{"formula": "Na₃LiCl₄ (sodium lithium chloride)", "sg": "Imm2", "xc": "AM05", "theoretical band gap [eV]": 5.03}
{"formula": "Y₂In₂Se (yttrium indium selenide)", "sg": "C2/m", "xc": "DFT-HSE06", "theoretical band gap [eV]": 0.00}